{"compound": "Cd1 F6 Li1 Rb2", "space_group": "Fm-3m", "method": "DFT-LDA", "density of states within about 0.4 eV of the Fermi level [states/eV per atom]": 0.523}
{"compound": "La2Pd3AuSb4", "space_group": "C222", "system": "Si substituting for Sb (site 2 of 3), 1 in 12", "method": "r2SCAN+SOC", "density of states within about 0.4 eV of the Fermi level [states/eV per atom]": 0.357}
{"compound": "Co1 I1 Te1", "system": "neutral vacancy on the I sublattice in a sheet, supercell size: 36 atoms", "method": "r²SCAN", "height between the outermost atoms [Å]": 5.888, "mean outward shift of the defect site's first shell of neighbours [Å]": 0.127, "largest shift of a host atom [Å]": 0.130}
{"compound": "Mo5Si3 (pentamolybdenum trisilicide)", "space_group": "C2/c", "method": "SOGGA", "density of states within about 0.4 eV of the Fermi level [states/eV per atom]": 0.636}
{"compound": "Br1 O7 Pb4", "space_group": "C2/m", "system": "dopants far apart", "method": "HSE", "calculated widest gap near the Fermi level [eV]": 0.313, "calculated gap between filled and empty levels [eV]": 0.313}
{"compound": "InGaAl4As6", "space_group": "Cm", "method": "HSE", "remark": "doubtful: it includes the strain energy of another functional's geometry", "energy of mixing from InAl2As3 and GaAl2As3 in the Imm2 structure [meV/atom]": 3.368}
{"compound": "Au2 Fe1 Zn1", "space_group": "Fm-3m", "method": "PBEsol+DMFT", "largest lasting moment of a d shell in the paramagnet [μB]": 2.567, "largest instantaneous moment of a d shell [μB]": 2.709}
{"compound": "Sc5ZrP6", "space_group": "C2/m", "system": "(010) surface, 5.6 Å film", "method": "BEEF-vdW", "work function [eV]": 4.18}
{"compound": "MgPd9Cu2", "space_group": "P4/mmm", "system": "Ag substituting for Cu, 1 in 8", "method": "HSE", "density of states within about 0.4 eV of the Fermi level [states/eV per atom]": 0.647}
{"compound": "NiCl2 (nickelous chloride)", "space_group": "P63mc", "system": "2D sheet, 1 ML", "method": "TASK", "calculated band gap [eV]": 2.38, "lab value": "bulk NiCl2 (phase not stated): band gap = 4.7 eV (charge-transfer gap)"}
{"compound": "Mg4 Mo3 N8 W1", "space_group": "Imm2", "method": "GGA-PBEsol", "formation energy [eV per atom]": -1.09}
{"compound": "Al1 Cu1 Pd1 Zn1", "space_group": "P4mm", "system": "(1 1 0) surface plane, 10.7 Å thick layer", "method": "r2SCAN+D3(BJ)", "surface energy [J/m²]": 1.73}
{"compound": "Ir2 Sc4 Si1", "space_group": "R-3m", "method": "r2SCAN+SOC", "remark": "doubtful: it includes the strain energy of another functional's geometry", "formation energy [eV per atom]": -0.88}
{"compound": "β-zinc molybdenum oxide", "system": "Se substitutional on Zn, 1 out of 4", "method": "HISS", "remark": "doubtful: differences from other cells or methods may come from unequal k-meshes, smearings or other settings", "largest spin moment on one atom [μB]": 0.515}
{"compound": "φ-AgIn2", "space_group": "I4/mcm", "system": "Hf substituting for Ag, 1 in 8", "method": "r²SCAN", "mean distance from the doped site to its 10 nearest neighbours [Å]": 2.992, "change in volume per atom [%]": 1.438}
{"compound": "Ba1 Cl1 O3 V1", "space_group": "Pnma", "system": "F substitutional on O (2-fold site), 1 out of 24", "method": "GGA-PBEsol", "remark": "doubtful: the cell isn't fully relaxed", "net spin moment of the cell [μB]": 0.999, "largest spin moment on one atom [μB]": 0.419}